ordered NbPtSe₂.₅Te₁.₅ in P3m1, trigonal; r2SCAN+rVV10 (remark: without LO-TO splitting); top zone-centre optical mode 277 cm-1
CaCd2S3 in C2/m, on the lattice of CaMg2S3; HSE06; S-wave velocity of the polycrystalline material 2.921 km s⁻¹; elastic Debye temperature θD 362.7 K
Cu1 Ga1 Mg1 Te3 in Cm, monoclinic, at the lattice parameters of MgCuInTe₃; PET-OMat-S+D3(BJ) (machine-learned potential); Hill shear modulus 17.95 GPa; polycrystalline Young's modulus (Hill) 45.93 GPa; isotropic Poisson ratio (VRH) 0.279; polycrystalline P-wave velocity 3.477 km s⁻¹; S-wave velocity of the polycrystalline material 1.924 km s⁻¹; elastic Debye temperature θD 203.5 K
Au1 O2 Pt1 in P2/m, monoclinic, uniaxial ε_[001] = -3%, ε⊥ = 0; TM; DOS within ~0.2 eV of EF 0.348 states/eV per atom
Cd1 Pb3 Se4 in I4/mmm, tetragonal; GFN1-xTB (tight binding); volume per atom 25.8 Å3/atom
Cu1 O8 Zn7 in P4/mmm, tetragonal; MACE-MPA-0 (machine-learned potential); Hill shear modulus 56.24 GPa; polycrystalline Young's modulus (Hill) 152.8 GPa; stiffness matrix element C11 229.8 GPa; stiffness matrix element C12 157.2 GPa; stiffness matrix element C13 159.8 GPa; stiffness matrix element C33 212.3 GPa
ordered Hf₀.₅Zr₀.₅CuGa in P-6m2, hexagonal, uniaxially strained by +0.5% along [0001]; BEEF-vdW; DOS within ~0.4 eV of EF 0.685 states/eV per atom; E(ε) − E(0) 0.119 meV atom⁻¹; uniaxial normal stress (compression negative) 0.398 GPa
Se4 Y3 in R-3m, rhombohedral; rVV10; lowest zone-center optical phonon frequency (negative if imaginary) 43.53 cm-1
Au1 Cu5 Sn2 in Pmm2, orthorhombic; HSE12s; calculated energy gap 0.00 eV
C4 Cr1 Si1 Ti2 in P3m1, trigonal, at the lattice parameters of Ti₂SiMoC₄; r2SCAN; DOS within ~0.4 eV of EF 0.174 states/eV per atom; spin polarisation near the Fermi level 72.72 %; max. atomic spin moment ms 2.305 μB
Co1 In5 Pd4 in P4/mmm, tetragonal; BEEF-vdW; DOS within ~0.2 eV of EF 0.433 states/eV per atom; spin polarisation near the Fermi level -9.10 %; max. atomic spin moment ms 0.840 μB
Rh1 W5 in P4/mmm, tetragonal, at the lattice parameters of Cr₅Rh; PBEsol; incompressibility 858 GPa
WGe2 in I4/mmm, -1.2% biaxial strain in the (110) plane; HSE12s; DOS within ~0.2 eV of EF 0.092 states/eV per atom; E(ε) − E(0) 7.262 meV atom⁻¹; mean biaxial stress (tension positive) -6.682 GPa
La1 Mg1 O1 P1 in R-3m, rhombohedral; r2SCAN (remark: doubtful); electron effective mass 1.24 m_0
La5 Os1 Se4 in I4/m, tetragonal; PBEsol; DOS within ~0.2 eV of EF 0.937 states/eV per atom
Br2 Cu1 Fe1 I2 in P1, triclinic, under biaxial strain of -1% in the (010) plane; PBEsol; volume per atom 30.9 Å3/atom